According to r2SCAN+rVV10, bis(cyclopentadienyl)dimethylhafnium adsorbed on Si(100)-(2×1), with one H on each dimer atom (1.18 nm² cell) has a closest approach of the molecule's Hf to any surface H atom of 3.29 Å.